With DFT (LDA), we obtain for Mg$_3$CaSr$_2$ in No. 123 (remark: doubtful: it includes the strain energy of another functional's geometry) a formation energy per atom of -0.06 eV/atom.
With HSE06+D3(BJ), we obtain for Cd4Sb3AsBr4 in Cm a formation energy per atom of -0.54 eV/atom.
Calculations on Ti3Zn2In in Cmmm with DFT (LDA) (remark: doubtful: it includes the strain energy of another functional's geometry) yield a formation energy per atom of -0.20 eV/atom.
With DFT-PBEsol, we obtain for TaY$_3$O$_7$ in No. 63 a formation energy per atom of -3.49 eV/atom.
With DFT-PBEsol, we obtain for InAl$_2$Fe$_2$Mn in No. 139 a formation energy per atom of -0.05 eV/atom.
With DFT-PBEsol, we obtain for In$_2$GaZnAu$_4$Ba$_2$ in No. 21 a formation energy per atom of -0.52 eV/atom.
Calculations on BiSnAu in No. 156 with DFT-r2SCAN yield a formation energy per atom of -0.01 eV/atom.
Calculations on Al2AsPSe8 in C2 with SevenNet-0+D3(BJ) (machine-learned potential) yield a formation energy per atom of -0.34 eV/atom.
Calculations on ZnPdPtTi in No. 119 with BLYP yield a formation energy per atom of -0.70 eV/atom.
With optPBE-vdW, we obtain for IrLaGe in No. 187 a formation energy per atom of -0.82 eV/atom.
Calculations on InGa6P7 in I-4m2 with DFT-PBEsol yield a formation energy per atom of -0.37 eV/atom.
With DFT (LDA), we obtain for Mg$_2$Sc$_3$TiC$_2$Sn$_2$ in No. 69 (remark: doubtful: it includes the strain energy of another functional's geometry) a formation energy per atom of -0.57 eV/atom.
Calculations on ordered Cs$_{0.5}$Rb$_{0.5}$CaAs in No. 99 with DFT-r2SCAN yield a formation energy per atom of -1.06 eV/atom.
With DFT (LDA), we obtain for Ir$_2$Fe$_5$CrN$_2$ in No. 139 (remark: doubtful: it includes the strain energy of another functional's geometry) a formation energy per atom of -0.27 eV/atom.
Calculations on AgPt$_2$V in No. 123 with DFT-PBEsol yield a formation energy per atom of -0.38 eV/atom.
With DFT-r2SCAN, we obtain for GaHg$_2$Ag in No. 160 a formation energy per atom of 0.11 eV/atom.
Calculations on BaPbTi2O6 in P4mm with DFT (LDA) yield a formation energy per atom of -3.13 eV/atom.
With DFT-HSE06, we obtain for Zn$_4$SbPN$_6$ in No. 8 a formation energy per atom of -0.15 eV/atom.
With DFT (LDA), we obtain for ZnPtAgSc in No. 216 a formation energy per atom of -0.63 eV/atom.
With DFT-PBEsol, we obtain for AuAgRhSc in No. 47 a formation energy per atom of -0.59 eV/atom.
With DFT-HSE06, we obtain for LaLuIr4B4N2 in Cmmm a formation energy per atom of -1.00 eV/atom.
Calculations on InIrZrMg in No. 216 with DFT (LDA) yield a formation energy per atom of -0.53 eV/atom.
With DFT-PBEsol, we obtain for Li2LaRhO4 in P2/m a formation energy per atom of -1.95 eV/atom.
Calculations on PtScP in No. 216 with WC yield a formation energy per atom of -1.15 eV/atom.
With mBEEF, we obtain for InCu$_2$Sn$_3$ in No. 187 (remark: doubtful: it includes the strain energy of another functional's geometry) a formation energy per atom of 0.16 eV/atom.
With r²SCAN+D3(BJ), we obtain for ordered Al$_{0.5}$Ga$_{0.5}$TaO$_4$ in No. 8 (remark: doubtful: it includes the strain energy of another functional's geometry) a formation energy per atom of -2.94 eV/atom.
Calculations on PtIrMo$_6$ in No. 200 with DFT-HSE06 (remark: doubtful: it includes the strain energy of another functional's geometry) yield a formation energy per atom of -0.05 eV/atom.
Calculations on TiNbVBi in I4/mmm with DFT-PBEsol yield a formation energy per atom of 0.05 eV/atom.
With SCAN+rVV10, we obtain for YVO4 in I41/amd a formation energy per atom of -3.40 eV/atom.
Calculations on AlZnAuTi in No. 216 with DFT-PBEsol yield a formation energy per atom of -0.30 eV/atom.
With PET-OMat-S (machine-learned potential), we obtain for TaNb$_4$CN$_4$ in No. 187 a formation energy per atom of -0.99 eV/atom.
With WC, we obtain for ordered Cd$_{0.25}$Zn$_{0.75}$O in No. 166 a formation energy per atom of -1.51 eV/atom.